DFT results

Calculations on hexagonal SrLaPd2P2 (space group P63/mmc, no. 194) with r²SCAN yield a bulk modulus of 91 GPa.
With r²SCAN, we obtain for LaScO2Te (space group Cmcm) a field gradient Vzz (Te) of 2.56 ×10²¹ V/m² and a field gradient's asymmetry (Te) of 0.05.
With r2SCAN+rVV10, we obtain for monoclinic MgPSe2S (space group C2/m, no. 12) a mean Bader basin volume (Mg) of 6.0 Å³, a mean Bader basin volume (P) of 13.3 Å³, a mean Bader basin volume (Se) of 32.9 Å³ and a mean Bader basin volume (S) of 29.6 Å³.
With r²SCAN, we obtain for tetragonal TaPt (space group P4/mmm, no. 123) a plasma frequency of 6.58 eV, a rms Fermi velocity of 7.31 ×10⁵ m/s, a resistivity times mean free path of 8.80 ×10⁻¹⁶ Ω m², a lowest plasma frequency of 6.23 eV, a highest plasma frequency of 6.74 eV and a resistivity times mean free path along best axis of 8.37 ×10⁻¹⁶ Ω m².